Computed values

Ag_Si in 4H-SiC in No. 186 (4H polytype, charge -1, spin 1, on the hexagonal site of Si, about C3v symmetry, nucleus: Si with 4 C at 1.83 to 1.89 Å, 1.83 Å from the atom with the most spin, mean of 3 alike) was studied in HSE06 (remark: the isotropic part lacks core polarization), where its isotropic ²⁹Si hyperfine coupling a equals 10.0 MHz and its axial ²⁹Si hyperfine coupling b (A∥ = a + 2b) equals 0.19 MHz.
The Se_Si–H_i center in diamond cubic Si (charge 0, spin 1/2, about C3v symmetry, nucleus: Si with 3 Si at 2.34 to 2.35 Å and 1 Se at 2.45 Å, with the most spin, mean of 3 alike) was studied in HSE06 (remark: the cell is far too small for this state; the isotropic part lacks core polarization), where its isotropic ²⁹Si hyperfine coupling a equals -22.8 MHz and its axial ²⁹Si hyperfine coupling b (A∥ = a + 2b) equals -8.07 MHz.